Crystal & Space group & Method & Volume [Å³ per atom] \\
\hline
Ti4Nb2Zn3C3 & C2/c & DFT (r2SCAN) & 13.8 \\
orthorhombic NaAs & P2_12_12_1, No. 19 & DFT (r2SCAN) & 24.1 \\
triclinic C7H14N2O4 & P-1, No. 2 & r2SCAN+rVV10 & 8.2 \\
TlTcH2Br8 & C2/m & r2SCAN+rVV10 & 27.3 \\
tetragonal MgCrIr4Ga2 & P4/mmm, No. 123 & DFT (r2SCAN) & 13.9 \\
SrAgSn3 & I4mm & DFT (r2SCAN) & 28.1 \\
LuPa2O6 & Immm & DFT (r2SCAN) & 12.9 \\
PuMoO6 & P21/c & r2SCAN+U & 17.0 \\
trigonal ZnNiPdF6 & P-31c, No. 163 & r2SCAN+U & 12.1 \\
Pd14GaSn & P4/mmm & DFT (r2SCAN) & 15.1 \\
Na2ScGaBr6 & R3 & r2SCAN+rVV10 & 29.6 \\
orthorhombic BaCo2O4 & Pmmn, No. 59 & r2SCAN+U & 12.3 \\